* NaAsSSe [R3m], in the NaSbSSe lattice: DFT-PBE (remark: without LO-TO splitting) highest phonon wavenumber at q = 0 (without LO–TO splitting) 217 cm^-1
* SrZrNi4Si4 [P4mm]: SevenNet-l3i5 (machine-learned potential) (remark: without LO-TO splitting) highest phonon wavenumber at q = 0 (without LO–TO splitting) 405 cm^-1